Calculations on W2SmTlO8 (C2/c) (absolute temperature 600 K) with r²SCAN yield a κ_ph of 1.2 W/(m K), a κ_L (isotopically pure) of 1.2 W/(m K), a κ_lat (grain size 100 nm) of 1.1 W/(m K), a thermal diffusivity due to phonons of 0.42 mm²/s, an isochoric heat capacity per unit volume of 2.78 MJ/(m³ K) and a heat-capacity-weighted phonon–phonon linewidth in per cent of frequency of 4.7.